amorphous 2:1:1 indium-gallium-zinc oxide, Ga atom (bonded to 4 O; 3.50 Å from the defect) at an O vacancy holding one H (charge +1; as H on metal; the missing O was bonded to 2 In and 1 Ga; nearest metals In at 2.1 Å, In at 2.4 Å, Zn at 2.6 Å, Ga at 2.7 Å and Zn at 3.1 Å)
functional: LAK on r²SCAN geometries
remark: such values missed their lab check; a learned potential made the glass
NQCC C_Q for Ga-71: -20.1 MHz

Cu3Au-type PdCu3
functional: DFT (PBEsol)
remark: not checked against measurements
λ: 0.115
transport e-ph coupling strength λ_tr: 0.118
Allen-Dynes logarithmic average phonon frequency: 16.6 meV

(Y,Ge):ZrO2, tetragonal P42/nmc, 6.25% Y plus 3.12% Ge cation-site substitution with compensating vacancies on 1.56% of O sites, zero pressure, one Zr29Y2GeO63 SQS
functional: r²SCAN+rVV10
mean Born dynamical charge of Y: 4.01 e
mean Born dynamical charge of Zr: 5.40 e
mean Born dynamical charge of Ge: 3.82 e
mean Born dynamical charge of O: -2.67 e

a-HfO2 slab with 6.7 surface OH per nm², reaction SnCl4 → SnCl3* + Cl*, slab cell with a surface area of 1.19 nm²
functional: r²SCAN+rVV10
remark: not checked against measurements; one patch of a glass that a learned potential made
ΔE_rxn (separated reactants → adsorbed products): -1.82 eV

N at the Se site of a free-standing 2H-phase Janus WSSe monolayer
functional: rev-vdW-DF2
remark: not checked against measurements
E_form (neutral, N2(g) and Se(s) reservoirs): 0.90 eV

scandium trialuminide (Al3Sc), open ledge with line direction [11-2] on the (111)-oriented surface, L12 structure, unreconstructed, one layer high, from the vicinal (132) surface with terraces 5.8 Å wide, second lowest-energy edge termination in PBEsol at midway chemical potentials, whose least coordinated atom is Al with 6 neighbours, with 0.33 fewer Sc atoms per period than the crystal and its terraces would have, for the Al atom with 10 neighbours within 3.46 Å
functional: DFT (PBEsol)
outward relaxation perpendicular to the vicinal surface relative to the bulk-terminated position: 0.18 Å
mean bond strain with respect to the bulk crystal: 1.1 %

threefold-coordinated Si atom with one dangling bond and three N neighbours, near the interface between Si3N4 and the polar faces of Al0.25Ga0.75N, 5.1 Å into the amorphous Si3N4 from interface 2, the N face, (000-1), of Al0.25Ga0.75N against Si3N4, total charge 0, reaction: Si-H + H′2 → Si-H′ + HH′
functional: RPBE
remark: one path at one site in one model; not checked against measurements
activation barrier in the forward direction: 2.14 eV

AlN:Mg,O (rock salt, Mg cation fraction 2.08%, O anion fraction 2.08%), zero pressure, one Al47MgN47O SQS
functional: DFT (r2SCAN)
remark: the same calculation in r2SCAN+rVV10 missed its lab check
relative energy (wurtzite phase = 0): 330.0 meV per formula unit

adsorbate-free Mo(110), O atom (in C8H10O2Ru; bonded to C, and to 2 Mo of the surface; one of 2 alike) of the adsorbed product of the step Ru(dmbd)(CO)3 → Ru(dmbd)(CO)2* + CO* (dmbd = 2,3-dimethylbutadiene), coverage 0.89 × 10¹⁴ cm⁻²
functional: PBEsol ΔSCF on r²SCAN+rVV10 geometries
remark: not checked against measurements; the product may have lower forms
vacuum-referenced O 1s BE shift (WF of the adsorbate-free surface added) from O bound to C in Ru(DMBD)(CO)3 vapor: -2.97 eV

Hf0.5Zr0.5O2 (Pbcn, SG 60) with cerium at 6.25% of cation sites, in-plane lattice fixed to the polar phase's (001) plane at 0% biaxial strain, most stable orientation of this phase, one Hf15Zr15Ce2O64 special quasirandom structure
functional: r²SCAN+rVV10
ECN of O: 2.9
average first-shell bond length of O: 2.106 Å

gas-phase ion-pair formation e⁻ + ZnCl(acac) → Zn(acac)⁺ + Cl⁻ + e⁻, acac: acetylacetonato
functional: ωB97M-V//ωB97X-D3(BJ)
remark: not checked against measurements
reaction threshold energy from thermochemistry at 0 K: 7.81 eV

intact O2 molecule in the interstitial space of amorphous In–Ga–Zn oxide (In/Ga/Zn = 4/1/1), mean over near-void sites
functional: HSE06 (relaxed in HSE06)
remark: a learned potential made the glass; not checked against measurements, and a related check on crystals missed
effective electron correlation energy (U): 0.20 eV

VSi2 (P6222), (10-13) surface, outer planes as cut: Si2/Si/V2/Si at depths of 0.0/0.3/0.6/1.0 Å
functional: RPBE//rev-vdW-DF2
remark: not checked against measurements
vacuum work function: 4.70 eV
expt.: VSi2 (P6222): work function = 3.2 eV (298 K)

the Σ53 (6-41)[11-2] symmetric tilt grain boundary in diamond-cubic Si
functional: DFT (r2SCAN)
remark: from thin grains and few k-points, so it can be tenths of an eV off; may depend on the cell's size
highest occupied level minus bulk valence band maximum: -0.05 eV
lowest empty level relative to the bottom of the bulk conduction band: 0.15 eV

C2H4–TiSi2(131) adsorption system (Strukturbericht C54 substrate, Si/Ti termination, Miller indices in the a < b < c setting)
functional: rev-vdW-DF2
remark: this method missed its lab check on binding energies
adsorption free energy in the harmonic approximation at 200 °C and 10 Pa: -0.06 eV
adsorption free energy in the harmonic approximation at 300 °C and 10 Pa: 0.20 eV
adsorption free energy in the harmonic approximation at 400 °C and 10 Pa: 0.47 eV

a-Si3N4 with an areal density of 4.3 per nm² for NH2 and 4.3 per nm² for NH, reaction N-H* + Hf(NEtMe)4 → N-Hf(NEtMe)3* + HNEtMe (Hf(NEtMe)4 = tetrakis(ethylmethylamido)hafnium) at a full inhibitor layer of acetic acid (bound by AcOH + NH2* → C2H3O2* + NH3; 4.3 per nm²), cell footprint 1.16 nm², gas pressure set to 10 Pa
functional: transition-state theory on r²SCAN+rVV10
remark: not checked against measurements; its edge-sharing tetrahedra may be unusually reactive; one patch of a glass that a learned potential made; the slab has a lower form; with estimated vibrations
log10 of the back-reaction rate constant in s⁻¹ at 250 °C: 6.0
log10 of the reaction probability at 250 °C: -20.8

low-density amorphous InGaZnO4 (4.75 g/cm³), nearest metal to an H on metal at an O vacancy holding two H (charge +2)
functional: r²SCAN ΔSCF
remark: not checked against measurements; a learned potential made the glass
1σ spread of the Ga 2p core-level binding-energy shift over 6 sites where that atom is Ga: 0.44 eV

monoclinic zirconia (P21/c), B(Zr) center, charge state -1, off-site B (interstitial–vacancy-like), free-carrier scattering neglected, defect concentration 1×10²⁰ cm⁻³, directionally averaged
functional: r²SCAN + T-matrix and Boltzmann transport
remark: this method missed its lab check on dopants that give free carriers; the host's anharmonic force constants fit less well than usual
LTC at 300 K with the defect modelled solely by its mass difference ΔM: 10.4 W m-1 K-1

reaction Ir(EtCp)(cod)* → Ir(cyclo[C(CHCH3)CHCHCHCH])(cod)* + H* on Ir(111) precovered with 0.6 (EtCp) per nm², 1.61 nm² cell, cod: 1,5-cyclooctadiene
functional: r²SCAN+rVV10//rev-vdW-DF2
remark: the same calculation in rev-vdW-DF2 missed its lab check on clean surfaces' barriers; any barrier to entering the layer is left out
transition-state energy relative to the gas-phase reactant: -0.89 eV

MgO (Fm-3m), Ge on Mg's site, charge +2, no free-carrier scattering, 1e20 defects/cm³
functional: PBEsol (partly with r²SCAN force constants) + T-matrix and Boltzmann transport
remark: the same calculation in r2SCAN missed its lab check on dopants that give free carriers; the defect's scattering is probably a little low
κ_L (300 K, boundary MFP 20 nm): 16.8 W m-1 K-1
κ_L (300 K, boundary MFP 100 nm): 25.8 W m-1 K-1
κ_L (300 K, boundary MFP 1000 nm): 34.2 W m-1 K-1

CH3-covered Si-terminated MnP-type RhSi(011) (cell setting b < a < c), lateral cell area: 1.58 nm²
functional: rev-vdW-DF2
remark: not checked against measurements
average adsorption energy per adsorbate at a coverage of 0.6 nm⁻² (negative if bound): -2.63 eV
average adsorption energy per adsorbate at a coverage of 2.5 nm⁻² (negative if bound): -2.63 eV
average adsorption energy per adsorbate at a coverage of 3.8 nm⁻² (negative if bound): -2.59 eV
average adsorption energy per adsorbate at a coverage of 5.1 nm⁻² (negative if bound): -2.57 eV
average adsorption energy per adsorbate at a coverage of 6.3 nm⁻² (negative if bound): -2.39 eV
average adsorption energy per adsorbate at a coverage of 7.6 nm⁻² (negative if bound): -2.26 eV

gaseous PbOF2⁻, doublet, anion of: difluorooxolead
functional: ωB97X-D3(BJ)
Pb–O separation: 2.177 Å
distance between the central Pb atom and a coordinating F atom: 2.118 Å
F-Pb-F bond angle: 95 degrees
min ∠F-Pb-O: 97 degrees
widest angle at lead between Pb–F and Pb–O bonds: 98 degrees

fcc Cu(111)/TiN(111)/fcc Cu(111) junction with 11 atomic layers of N-terminated rock-salt TiN, stack listed bottom to top, 13:9:13 surface unit cells, maximum strain 1%, twist between close-packed rows of successive crystals 14° then 14°, leads aligned
functional: r²SCAN + Landauer transport
remark: this method missed its lab check on sharp joins of pure metals; an idealized interface
RA product: 2.75 fΩ m²
average electron reflection coefficient: 75.4 %
area-normalized Landauer conductance: 0.2744 ×10¹⁵ S/m²

HfCl4 on the fluorinated (0001) surface of wurtzite ZnO, bridging F density 5.6 nm⁻², adsorbed without dissociation, 0.92/nm²
functional: r²SCAN+rVV10
remark: the slab has an unscreened polarization field; a bond of the surface opens
shortest Cl-Zn bond length between adsorbate and surface: 2.33 Å
shortest Hf-F bond length between adsorbate and surface: 2.05 Å
maximum adsorption-induced Hf–Cl bond length change: 0.310 Å